Crystal & Space group & Case & Functional & Remark & ΔE$_{sub}$ [eV] \\
\hline
barium palladium phosphide (BaPd$_{2}$P$_{2}$) & Cmme, orthorhombic & Pt$_{\mathrm{Pd}}$ (4-fold site), 1 out of 12 & DFT (r2SCAN) & doubtful: the cells may differ in a second way, such as a distortion that only some of them made, so their differences needn't come from the stated change & -0.27 \\
SrAg$_{2}$Al$_{2}$ intermetallic & Cmme, orthorhombic & Sn$_{\mathrm{Al}}$ (4-fold site), 1 out of 12 & hybrid DFT (HSE06) & - & -0.30 \\
fluorite-type PtAl$_{2}$ & - & Pd$_{\mathrm{Al}}$, 1 out of 16 & AM05 & doubtful: it includes the strain energy of another functional's geometry & 1.02 \\
hafnium indium antimonide (Hf$_{10}$In$_{3}$Sb$_{3}$) & P$\bar{6}$2m, hexagonal & Sn$_{\mathrm{In}}$, 1 out of 6 & DFT (r2SCAN) & - & -0.43 \\
tantalum molybdenum nitride (TaMoN) & P4/nmm, tetragonal & In$_{\mathrm{Mo}}$, 1 out of 8 & rev-vdW-DF2 & doubtful: it includes the strain energy of another functional's geometry & 2.77 \\
FePd5Au2 & I4/mmm & Cr substituting for Fe, 1 in 4 & DFT (r2SCAN) & - & -0.39 \\
Mg4RhCu3 & P4/mmm & Au substituting for Rh, 1 in 4 & DFT (LDA) & doubtful: it includes the strain energy of another functional's geometry & -0.23 \\
lanthanum oxide (LaO$_{2}$) & Immm, orthorhombic & Zr$_{\mathrm{La}}$, 1 out of 10 & DFT (LDA) & - & 0.49 \\
Ca$_{4}$O$_{3}$F$_{2}$ & C2/m, monoclinic & N$_{\mathrm{O}}$ (6-fold site), 1 out of 9 & hybrid DFT (HSE06) & - & 5.60 \\
tolovkite (IrSbS) & - & F$_{\mathrm{S}}$, 1 out of 8 & DFT (r2SCAN) & - & 0.12 \\
Co6SiGe2 & P-62m & Zn substituting for Ge, 1 in 6 & PET-OMat-S (machine-learned potential) & - & 0.63 \\
ZrPt3Al2 & P63/mmc & Si substituting for Al, 1 in 12 & MACE-MPA-0 (machine-learned potential) & - & 0.77 \\
magnesium boride (Mg$_{2}$B) & P$\bar{3}$m1, trigonal & C$_{\mathrm{B}}$, 1 out of 18 & DFT (PBEsol) & - & 0.67 \\
Ga$_{4}$PAs$_{2}$Sb & Pm, monoclinic & Ge$_{\mathrm{As}}$ (site 1 of 2), 1 out of 8 & BEEF-vdW & doubtful & 0.91 \\
M-type GdTaO4 & C2/c & La substituting for Gd, 1 in 4 & DFT (PBEsol) & - & 0.15 \\
tungsten silicide (W$_{2}$Si) & I4/mcm, tetragonal & Sn$_{\mathrm{Si}}$, 1 out of 8 & AM05 & doubtful: it includes the strain energy of another functional's geometry & 4.21 \\
In$_{2}$GeSTe$_{2}$ & I4mm, tetragonal & Br$_{\mathrm{S}}$, 1 out of 5 & SevenNet-l3i5 (machine-learned potential) & - & -0.48 \\
zinc-blende MgSe & - & Cd$_{\mathrm{Mg}}$, 1 out of 27 & DFT (r2SCAN) & - & 1.42 \\
A15 Cr$_{3}$Si & - & Mg$_{\mathrm{Si}}$, 1 out of 8 & r2SCAN+rVV10 & - & 3.79 \\
chalcopyrite MgSiAs2 & I-42d & Sb substituting for Si, 1 in 16 & PET-OMAD-S+D3(BJ) (machine-learned potential) & - & 1.00 \\
Ruddlesden–Popper Sr$_{3}$Ti$_{2}$O$_{7}$ & - & Re$_{\mathrm{Sr}}$ (9-fold site), 1 out of 12 & r2SCAN+rVV10 & - & 8.61 \\
hafnium titanium carbide (Hf$_{2}$Ti$_{6}$C$_{5}$) & Cm, monoclinic & substitutional vanadium on the Hf site (4-fold site), 1 out of 4 & DFT (PBEsol) & - & 0.32 \\
Ca2Ni4ZnP3 & C222 & S substituting for P (5-fold site), 1 in 9 & DFT (r2SCAN) & - & -0.04 \\
lanthanum copper aluminum silicide (La$_{2}$CuAl$_{6}$Si$_{4}$) & R$\bar{3}$m, rhombohedral & Sr$_{\mathrm{La}}$, 1 out of 8 & r2SCAN+SOC & doubtful: it includes the strain energy of another functional's geometry & 0.58 \\
yttrium rhodium boride (YRh$_{3}$B$_{2}$) & P6/mmm, hexagonal & Cl$_{\mathrm{B}}$, 1 out of 12 & r2SCAN-L & doubtful: it includes the strain energy of another functional's geometry & 1.50 \\
ZrMo$_{3}$S$_{5}$Te$_{3}$ & P3m1, trigonal & As$_{\mathrm{S}}$ (site 4 of 5), 1 out of 20 & DFT (LDA) & doubtful: it includes the strain energy of another functional's geometry & 2.23 \\
Ta4Cr2C3 & P3m1 & Hf substituting for Ta (site 4 of 4), 1 in 16 & GAM & doubtful: it includes the strain energy of another functional's geometry & 0.39 \\
NaBaScSi2O7 & P21/m & N substituting for O (site 1 of 5), 1 in 14 & hybrid DFT (HSE06) & - & 5.14 \\
wurtzite InP & P6$_{3}$mc, hexagonal & Ge$_{\mathrm{P}}$, 1 out of 18 & SevenNet-l3i5 (machine-learned potential) & - & 0.78 \\
La3Pt2CuIn3 & P31m & Gd substituting for La, 1 in 9 & DFT (r2SCAN) & - & 0.13 \\
ScMnPd$_{6}$ intermetallic & P4/mmm, tetragonal & Ti$_{\mathrm{Mn}}$, 1 out of 4 & DFT (r2SCAN) & - & -1.30 \\
RuRhCo & P3m1 & Pd substituting for Rh, 1 in 9 & hybrid DFT (HSE06) & doubtful: it includes the strain energy of another functional's geometry & 0.14 \\